## bare monoclinic ZrO2(-111), surface Zr atom (bonded to 6 O, and to F of the adsorbate; 1.2 Å below the adsorbate-free surface's top heavy atom) beside intact adsorbed CF4, coverage 0.75 per nm²
r2SCAN ΔSCF on r2SCAN+rVV10 geometries results
remark: its lab check passed, but had no case like this; less sure for a transition metal in a compound
core-level Zr 3d5/2 binding-energy shift (relative to the substrate's own line): 0.20 eV
initial-state part of the Zr 3d5/2 shift (relative to the substrate's own line): 0.14 eV
final-state (screening) part of the Zr 3d5/2 shift (relative to the substrate's own line): 0.06 eV